Calculated properties

Task: estimate the r2SCAN result for Rh2SnAs (space group Pmn21).
Answer: DOS at the Fermi level 0.19 per eV per atom

Q: What does r2SCAN give for In8Bi (space group I4/mmm)?
A: The DOS at the Fermi level is 0.47 per eV per atom.

Task: estimate the r2SCAN result for La4W3N10 (space group I4/mmm).
Answer: DOS at the Fermi level 0.18 per eV per atom

Task: estimate the r2SCAN result for Zr2Pt3Au3 (space group R32).
Answer: DOS at the Fermi level 0.41 per eV per atom

Task: estimate the r2SCAN result for Mg7In2Al2 (space group C2/m).
Answer: DOS at the Fermi level 0.37 per eV per atom

Task: estimate the r2SCAN result for Ni6Al3Si (space group P21/m).
Answer: DOS at the Fermi level 0.51 per eV per atom

Q: What does r2SCAN give for MnFe4Ir15 (space group P4/mmm)?
A: The DOS at the Fermi level is 0.78 per eV per atom.

Task: estimate the r2SCAN result for Co3AuAl4 (space group P4/mmm).
Answer: DOS at the Fermi level 0.23 per eV per atom